DFT results

Mg(H₂PO₂)₂·6H₂O (P4₂/nmc, No. 137) / r2SCAN+rVV10 shifted to the HSE06 gap / E_onset (direct absorption, α = 1/μm): 7.45 eV / computed E_onset − Eg: 0.14 eV / E_onset (direct absorption, α = 10/μm): 7.88 eV / direct optical absorption coefficient α at λ = 589 nm: 0.00 per μm / photovoltaic efficiency limit of a 0.5 μm film from direct optical transitions: 0.0 %
TlCuScSe3 (P21/m) / r2SCAN+rVV10 / C_abs/V of a small sphere in water (400–700 nm): 6.9 μm²/μm³ / C_abs/V of a small sphere in water (700–1350 nm): 11 μm²/μm³
BaAgPdF₆ (P1, No. 1) / r2SCAN / conduction-band effective mass: 5.40 m_0
Pb₄ZrSb₃O₁₃ (R3m, No. 160) / r2SCAN / unscreened plasma frequency: 2.30 eV / root-mean-square Fermi velocity: 4.69 ×10⁵ m/s / ρλ: 45.7 ×10⁻¹⁶ Ω m² / minimum plasma frequency: 2.25 eV / max. plasma freq.: 2.33 eV / ρλ product along the best axis: 45.5 ×10⁻¹⁶ Ω m²